When gaseous AsI⁺ (doublet, cation of: arsenic monoiodide) is calculated with ωB97X-D3(BJ), the As-I internuclear distance is 2.341 Å.